crystal & symmetry & functional & remark & result \\
\hline
TiSi$_{2}$ (titanium silicide) & Cmcm & RPBE on rescaled r²SCAN geometries & not checked against measurements & ballistic conductance per cross-sectional area of the bulk crystal for [100] transport at 300 K 0.357 ×10¹⁵ S/m² \\
Cu & Fm$\bar{3}$m & r²SCAN & not checked against measurements & ballistic conductance per cross-sectional area of the bulk crystal for [100] transport at 300 K 1.11 ×10¹⁵ S/m² \\
MoP (molybdenum phosphide) & P$\bar{6}$m2 & PBEsol + non-self-consistent spin-orbit coupling on rescaled r²SCAN geometries & not checked against measurements & ballistic conductance per cross-sectional area of the bulk crystal for [11$\bar{2}$0] transport at 300 K 0.627 ×10¹⁵ S/m² \\
Rh & Fm$\bar{3}$m & PBEsol on rescaled r²SCAN geometries & not checked against measurements & ballistic conductance per cross-sectional area of the bulk crystal for [10$\bar{1}$] transport at 300 K 2.33 ×10¹⁵ S/m² \\
Ir & Fm$\bar{3}$m & r²SCAN & not checked against measurements & ballistic conductance per cross-sectional area of the bulk crystal for [100] transport at 300 K 2.02 ×10¹⁵ S/m² \\
Ir-Al compound IrAl & Pm$\bar{3}$m & PBEsol + non-self-consistent spin-orbit coupling on rescaled r²SCAN geometries & not checked against measurements & ballistic conductance per cross-sectional area of the bulk crystal for [100] transport at 300 K 0.326 ×10¹⁵ S/m² \\
TaN & P-6m2 & RPBE on rescaled r²SCAN geometries & not checked against measurements & ballistic conductance per cross-sectional area of the bulk crystal for [2$\bar{1}$$\bar{1}$0] transport at 300 K 0.0413 ×10¹⁵ S/m² \\
Au & Fm$\bar{3}$m & PBEsol + non-self-consistent spin-orbit coupling on rescaled r²SCAN geometries & not checked against measurements & ballistic conductance per cross-sectional area of the bulk crystal for [10$\bar{1}$] transport at 300 K 0.917 ×10¹⁵ S/m² \\
Mo$_{3}$Si (molybdenum silicide) & Pm$\bar{3}$n & r²SCAN & not checked against measurements & ballistic conductance per cross-sectional area of the bulk crystal for [010] transport at 300 K 0.826 ×10¹⁵ S/m² \\
TaAs & I41md & PBEsol + non-self-consistent spin-orbit coupling on rescaled r²SCAN geometries & not checked against measurements & ballistic conductance per cross-sectional area of the bulk crystal for [1$\bar{1}$0] transport at 300 K 0.0357 ×10¹⁵ S/m² \\
Ni-Al compound NiAl & Pm$\bar{3}$m & RPBE on rescaled r²SCAN geometries & not checked against measurements & ballistic conductance per cross-sectional area of the bulk crystal for [1$\bar{2}$1] transport at 300 K 1.01 ×10¹⁵ S/m² \\
Al & Fm-3m & RPBE on rescaled r²SCAN geometries & not checked against measurements & ballistic conductance per cross-sectional area of the bulk crystal for [100] transport at 300 K 1.53 ×10¹⁵ S/m² \\